Simulation summary

GFN1-xTB (tight binding) predicts that monoclinic ordered Sn$_{0.5}$Ge$_{0.5}$ [#6] (+3.38% shear strain between [010] and [001]) has a total energy per atom referenced to zero strain of 2.291 meV per atom and a shearing stress of 0.729 GPa. PET-OMAD-S+D3(BJ) (machine-learned potential) predicts that trigonal ordered Hf$_{0.5}$Zr$_{0.5}$Se$_{2}$ [#164] (+1% biaxial strain in the (0001) plane) has a total energy per atom referenced to zero strain of 1.686 meV per atom and a mean biaxial stress (tension positive) of 1.196 GPa. PET-OMat-S (machine-learned potential) predicts that CrMoN2 [P3m1] (-3% uniaxial strain along [1-100]) has a total energy per atom referenced to zero strain of 9.575 meV per atom and a σ (uniaxial, tension positive) of -12.47 GPa. DFT-PBEsol predicts that tetragonal ordered In$_{0.5}$Al$_{0.5}$P [#115] (+1% uniaxial strain along [001], other dimensions held) has a total energy per atom referenced to zero strain of 0.739 meV per atom and a σ (uniaxial, tension positive) of 1.068 GPa.